DFT results

TaSe2 (Cm), I substituting for Se (site 1 of 2), 1 in 24
functional: r2SCAN+SOC
electronic density of states near the Fermi level (within about 0.4 eV): 0.482 states/eV per atom

Ca2Cu3AlGe4 (P-4m2)
functional: HSEsol
electronic density of states near the Fermi level (within about 0.4 eV): 0.225 states/eV per atom
isotropic shear modulus μ (Hill approximation): 50.03 GPa
aggregate Young's modulus Y (VRH): 125.4 GPa
elastic stiffness constant C11: 137.8 GPa
elastic stiffness constant C12: 56.98 GPa
elastic stiffness constant C13: 48.51 GPa

LaAg6Al2 (P4/mmm, No. 123), neutral Ag vacancy (14-fold site), 36-atom cell
functional: GGA-PBEsol
electronic density of states near the Fermi level (within about 0.4 eV): 0.460 states/eV per atom

HfZr2Ti5N4 (Pmm2, No. 25), C dopant on a N site (next to 1 Hf and 5 Ti), 1 in 12
functional: GGA-PBEsol
electronic density of states near the Fermi level (within about 0.4 eV): 0.537 states/eV per atom

CaPd4Sn2 (I4/mcm), Li substituting for Pd, 1 in 16
functional: r2SCAN+D3(BJ)-ATM
electronic density of states near the Fermi level (within about 0.4 eV): 0.381 states/eV per atom

Y2Cu7Al (P-4m2, No. 115), neutral Cu-on-Al antisite defect, 40-atom cell
functional: SOGGA11
electronic density of states near the Fermi level (within about 0.4 eV): 0.519 states/eV per atom

Ti4AuAsN2 (P-6m2, No. 187), Ge dopant on an As site, 1 in 4
functional: rMS-RPBEl
electronic density of states near the Fermi level (within about 0.4 eV): 0.527 states/eV per atom

TaMoCo4 (C2/m, No. 12), neutral Mo-on-Co antisite defect (site 1 of 3), 36-atom cell
functional: GGA-PBEsol
remark: doubtful: it relaxed to a cell whose proportions differ from the given one's by over 8%
electronic density of states near the Fermi level (within about 0.4 eV): 1.341 states/eV per atom
total spin moment per cell: 0.001 μB
maximum local spin moment: 0.000 μB

WCo (P63/mmc, No. 194), Al dopant on a Co site, 1 in 18
functional: SOGGA
electronic density of states near the Fermi level (within about 0.4 eV): 0.917 states/eV per atom

CsLiHgF6 (P312, No. 149), neutral Li self-interstitial, 27-atom cell
functional: HSE
remark: doubtful: the cells may differ in a second way, such as a distortion that only some of them made, so their differences needn't come from the stated change
electronic density of states near the Fermi level (within about 0.4 eV): 0.296 states/eV per atom

Fe3GaSi2 (P6/mmm, No. 191)
functional: optPBE-vdW
electronic density of states near the Fermi level (within about 0.4 eV): 0.632 states/eV per atom
degree of spin polarisation around E_F: -55.53 %
maximum local spin moment: 1.406 μB

AlB2-type zirconium boride (P6/mmm, No. 191), P dopant on a B site, 1 in 16
functional: r²SCAN
electronic density of states near the Fermi level (within about 0.4 eV): 0.194 states/eV per atom

FePd2Ni5 (Pbam, No. 55), neutral Ni-on-Fe antisite defect, 32-atom cell
functional: HSE
remark: doubtful: the cells may be in different spin or electronic states, so their differences needn't come from the stated change
electronic density of states near the Fermi level (within about 0.4 eV): 0.336 states/eV per atom
degree of spin polarisation around E_F: -43.20 %
total spin moment per cell: 31.54 μB

MgPt5As (P4/mmm, No. 123)
functional: WC
electronic density of states near the Fermi level (within about 0.4 eV): 0.441 states/eV per atom

TiWP2 (P-3m1, No. 164), neutral Ti vacancy, 36-atom cell
functional: AM05
electronic density of states near the Fermi level (within about 0.4 eV): 0.479 states/eV per atom

V12Al3Ge (Pmmm), Ga substituting for Al (site 2 of 2), 1 in 6
functional: GGA-PBEsol
electronic density of states near the Fermi level (within about 0.4 eV): 1.347 states/eV per atom

rock-salt tantalum(IV) carbide (Fm-3m, No. 225), Bi dopant on a Ta site, 1 in 27
functional: BLYP
electronic density of states near the Fermi level (within about 0.4 eV): 0.283 states/eV per atom

Ba2AgIn7 (C222, No. 21), Sn dopant on an In site (site 1 of 5), 1 in 21
functional: r2SCAN+SOC
electronic density of states near the Fermi level (within about 0.4 eV): 0.342 states/eV per atom

Ti3As (I-4, No. 82), vanadium dopant on a Ti site (next to 2 As and 10 Ti), 1 in 24
functional: HSE
electronic density of states near the Fermi level (within about 0.4 eV): 0.498 states/eV per atom

Ca2RhPt3Ga4 (P-4m2), neutral Pt vacancy (4-fold site), 30-atom cell
functional: GGA-PBEsol
electronic density of states near the Fermi level (within about 0.4 eV): 0.431 states/eV per atom

Sb8Te3 (R-3m, No. 166), Nb dopant on a Sb site (site 2 of 4), 4.17% Nb
functional: r2SCAN+D3(BJ)
electronic density of states near the Fermi level (within about 0.4 eV): 0.296 states/eV per atom

Nb2W2S5Se3 (P1), Sb substituting for Se (site 3 of 3), 1 in 6
functional: rVV10
electronic density of states near the Fermi level (within about 0.4 eV): 0.591 states/eV per atom

NbFe2 (Fd-3m)
functional: optB88-vdW
electronic density of states near the Fermi level (within about 0.4 eV): 1.404 states/eV per atom
degree of spin polarisation around E_F: -5.73 %
maximum local spin moment: 1.482 μB

rhombohedral Mn5Al8, Mg dopant on an Al site (next to 9 Al and 3 Mn), 1 in 16
functional: r²SCAN
electronic density of states near the Fermi level (within about 0.4 eV): 0.476 states/eV per atom
degree of spin polarisation around E_F: -28.72 %
total spin moment per cell: 29.35 μB
maximum local spin moment: 3.488 μB

Sr4CaAl9 (R-3m), neutral Ca interstitial, 28-atom cell
functional: HSE
electronic density of states near the Fermi level (within about 0.4 eV): 0.354 states/eV per atom

UCuP2 (I4/mmm), As substituting for P (4-fold site), 12.5% As
functional: r²SCAN
electronic density of states near the Fermi level (within about 0.4 eV): 0.679 states/eV per atom
degree of spin polarisation around E_F: 65.28 %
total spin moment per cell: 8.122 μB
maximum local spin moment: 2.001 μB

Ag5Al (Cmmm), neutral Ag vacancy (site 2 of 3), 36-atom cell
functional: HISS
electronic density of states near the Fermi level (within about 0.4 eV): 0.248 states/eV per atom

Hf4IrZn3 (Pmmm, No. 47), neutral Ir-on-Hf antisite defect (next to 8 Zn), 32-atom cell
functional: GGA-PBEsol
electronic density of states near the Fermi level (within about 0.4 eV): 0.656 states/eV per atom

Ba4CaNb3O12 (Im-3m), Ta substituting for Nb, 1 in 6
functional: r²SCAN
electronic density of states near the Fermi level (within about 0.4 eV): 0.268 states/eV per atom

TiCoAl4 (Amm2, No. 38), neutral Co vacancy, 36-atom cell
functional: GGA-PBEsol
electronic density of states near the Fermi level (within about 0.4 eV): 0.563 states/eV per atom

WMoRu5Co (Amm2)
functional: BEEF-vdW
electronic density of states near the Fermi level (within about 0.4 eV): 0.934 states/eV per atom

4H hexagonal metallic silver, Ga substitutional (site 2 of 2), 2.78% Ga
functional: HISS
electronic density of states near the Fermi level (within about 0.4 eV): 0.253 states/eV per atom